Computed values

When Cu6InO8 (Fm-3m) (double counting: following, kelvin: 600) is calculated with r²SCAN+DMFT at 600 K, paramagnetic, the DMFT bandgap E_g in the PM phase is 0.0 eV. We ran r²SCAN+DMFT at 600 K with a fixed double counting, paramagnetic on Fe7Ni2 (P-3m1) (double counting: fixed, kelvin: 600) and found that its DMFT bandgap E_g in the PM phase is 0.0 eV.